Simulation summary

| formula | space group | case | functional | ionization energy [eV] |
|---|---|---|---|---|
| Se6 Sn2 Te1(40-1) | C2/m | terminated by Se over Te, from the bulk band edges | r2SCAN+rVV10 | 5.52 |
| Ni1 O6 Sr2 Te1(111) | Fm-3m | terminated by a half layer of Ni over SrO3, from the bulk band edges | r2SCAN+U | 5.25 |
| O3 W1(102) | P2_1/c | terminated by O over O and W, from the bulk band edges | DFT-r2SCAN | 9.07 |
| Ga2 Ru1(010) | Fddd | terminated by Ga over Ru, from the bulk band edges | DFT-r2SCAN | 4.56 |
| Bi4Si3O12 | I-43d | (110) surface, ending in half a plane of O over half a plane of Bi, half a plane of O, Si, 2 O, Bi, O, O, Si, O, O, Bi, 2 O, Si and 2 O, from the bulk band edges | DFT-HSE06 | 7.18 |
| Ag1 Li2 Sb1(331) | F-43m | terminated by a half layer of Li over Li and Sb, from the bulk band edges | DFT-r2SCAN | 3.29 |
| Ga7 Te10(11-20) | R32 | terminated by Te over 2 Te, from the bulk band edges | r2SCAN+rVV10 | 5.08 |
| Ba2 O2 Ru1 Se2(111) | C2/m | terminated by O over Se, from the bulk band edges | DFT-r2SCAN | 4.13 |